r2SCAN+rVV10 run on Cs₂CeAg₂S₄ [No. 12] finished: nearest neighbours (Ag–S) = 2.52 Å, nearest neighbours (Ce–S) = 2.75 Å, nearest neighbours (Cs–S) = 3.50 Å
r2SCAN+rVV10 run on CsScP2Se2S5 [C2] finished: nearest neighbours (P–S) = 2.02 Å, nearest neighbours (P–Se) = 2.17 Å, nearest neighbours (Sc–S) = 2.57 Å, nearest neighbours (Cs–S) = 3.56 Å